Computed values

r2SCAN+rVV10 run on Ge(100)-(2×1):F with one F on each dimer atom, etch step (*Ge)GeF3 + Br(g) → *Ge• + GeBrF3(g) (Br• breaking the last Ge-Ge back bond; once the site has reacted with 2 F2), simulation cell with a 1.28 nm² cross-section parallel to the surface (remark: its electronic state is in doubt; the saddle covers only a later part of the step) finished: Ge-Br distance at the transition state (a bond that the reaction forms) = 2.26 Å, Ge-Ge distance at the transition state (a bond that the reaction breaks) = 3.20 Å, lower bound on the transition state's imaginary frequency = 84 cm-1